Calculated properties

Crystal & Space group & System & Theory & Remark & Result \\
\hline
ordered Mg0.25Zn0.75Se & P-43m & Re dopant on a Mg site, alloy with an ordered atomic arrangement & r2SCAN with HSE06 band edges & such peaks were too low in GaN & PL peak position for radiative electron capture by the +2 charge state 1.64 eV \\
the aqueous oxidation of the Si-Si bond of SiH(SiH3)F-SiH3 (a cluster model of silicon) by ClO⁻ & - & 3 further explicit waters, etchant at 1 mol/L, multistep oxidation & r2SCAN-D4/SMD//B3LYP-D4 & this method missed its lab check; no saddle was found, so a constrained structure stands in for it & G(TS1) − G(separated reactants) for Si–O formation at 25 °C 34.5 kJ mol⁻¹ \\
wurtzite GaN & P63mc & Cd on Ga's site next to Si on Ga's site, charge +1, spin 1/2, about C1 symmetry, nucleus: N with 3 Ga at 1.90 to 1.93 Å and 1 Cd at 2.13 Å, 3.53 Å from the atom with the most spin & HSE06 hybrid DFT & - & ¹⁴N isotropic hyperfine coupling constant 2.62 MHz; nitrogen-14 anisotropic hyperfine parameter (A∥ − a)/2 3.92 MHz; ¹⁴N NQCC 0.58 MHz; asymmetry parameter η 0.62; net spin within the atom's Voronoi cell 0.074 electrons; PAW-sphere s spin population of the atom 0.002 electrons \\
interstitial H near the SiO2/Si0.75Ge0.25(110) interface, with the Si0.75Ge0.25 strained to Si & - & in Si0.75Ge0.25, 2.2 Å from interface 1, bonds to 2 Si in charge state +1, to 1 Si in charge state -1 & TASK & one site in one model; the same calculation in HSE06 missed its lab check & U_eff (q = 0) 0.56 eV \\